{"compound": "PdNi3", "space_group": "P6_3/mmc", "method": "r²SCAN", "remark": "metallic, and in good metals electrons carry most of the heat", "ratio of bulk to shear moduli (K/G)": 2.83, "vl [km/s]": 5.42, "transverse elastic wave velocity vt [km/s]": 2.66, "mean acoustic wave velocity [km/s]": 2.99, "characteristic Debye temperature Θ [K]": 391, "κL,min [W m⁻¹ K⁻¹]": 1.2}
{"compound": "IrSmSi3", "space_group": "I4mm", "method": "r²SCAN", "remark": "metallic, and in good metals electrons carry most of the heat", "ratio of bulk to shear moduli (K/G)": 1.99, "vl [km/s]": 5.30, "transverse elastic wave velocity vt [km/s]": 2.91, "mean acoustic wave velocity [km/s]": 3.24, "characteristic Debye temperature Θ [K]": 372, "κL,min [W m⁻¹ K⁻¹]": 0.92}